Σ11 (332)[1-10] symmetric tilt grain boundary in bcc Nb / DFT-r2SCAN / shortest Nb-Nb distance: 2.57 Å